Calculated properties

compound	space group	system	functional	remark	result
CaLiAuAl	Cmc2<sub>1</sub>	at the lattice parameters of CaMgAuAl	HSEsol	-	density of states within about 0.2 eV of the Fermi level 0.378 states/eV per atom
MgMnNi4Au2N2	I4/mmm	-	HSE03	not the ground state	computed band gap 0.00 eV